Computed values

According to HSE06@PBE, a 2D form of Sb2S3 (constrained to the Sb2Se3 lattice) has an ionization potential of 5.92 eV.